First-principles data

According to r2SCAN, interstitial Cr diffusion in orthorhombic RhSi [Pnma] (short axis b, intermediate axis a, long axis c) has a Bader charge on Cr at the saddle point of 0.84 e, a magnetic moment of Cr at the transition state of 2.98 μ_B, a V_rel (saddle point) of 18.3 Å^3, a d_min(Cr-Si) at the TS of 2.37 Å and a d_min(Cr-Rh) at the TS of 2.42 Å.

At the r2SCAN level, Cr at an interstitial site (Cr_i) in orthorhombic IrSi [Pnma] shows a QTAIM atomic charge q(Cr) of 0.73 e, a local magnetic moment on Cr of 1.83 μ_B, a relaxation volume ΔV_rel of 15.8 Å^3, a nearest Cr–Si separation of 2.28 Å and a nearest Cr–Ir separation of 2.50 Å.